crystal, symmetry, system, measured, method, result
PtAuSn₈, -, "thin film exposing the (010) face, about 12 Å thick (on the ordered crystal's own axes), with Pb for the outermost Sn", -, r²SCAN+rVV10+SOC, work function 3.77 eV
Mg₆CdZnO₈, "P2/m, #10", -, -, GGA-PBEsol, average high-frequency dielectric constant 3.733; directionally averaged long-wavelength refractive index 1.932
antifluorite K2Se, Fm-3m, "neutral Se vacancy, 24-atom cell, Se-rich", -, PET-MAD-S 1.6+D3(BJ) (machine-learned potential), ΔEf 4.83 eV
Sn₂Si₃Ge₅C₁₀, "C2, #5", -, -, MACE-MPA-0 (machine-learned potential), bulk modulus 175 GPa
TaNb₃N₄, "C2, #5", -, -, RPBE, enthalpy of formation -0.97 eV per atom
MgSiO₃ (100) surface, "C2/m, #12", 6.3 Å film, "bulk MgSiO3 (enstatite, Pbca): band gap 8.8 eV (300 K, normal-incidence specular reflectance)", PBE+D4, calculated band gap 4.80 eV
W₂Ta (101̄0) surface, "P3̄m1, #164", 11.8 Å film, -, GGA-PBE, "near-Fermi-level density of states (DOS, window half-width ≈ 0.2 eV) 0.682 states/eV per atom"
Nb₃VO₈, "Immm, #71", -, -, HSEsol, largest local magnetic moment (spin contribution) 2.253 μB
CdMg₄ZnO₆, "P1, #1", -, -, MACE-MPA-0 (machine-learned potential), bulk modulus 107 GPa
Ta3Nb3C4N2, Pm, -, -, r²SCAN, atomic volume 12.0 Å³/atom
HfZrSe₂Te₂, "Pm, #6", "isolated sheet, 2 layers", -, optB88-vdW, calculated band gap 0.00 eV
Hg₃Zn₃STe₅, "P3m1, #156", "copper atom occupying a zinc lattice site (site 2 of 3), 11.1% Cu", -, GGA-PBEsol, calculated HOMO-LUMO gap 0.000 eV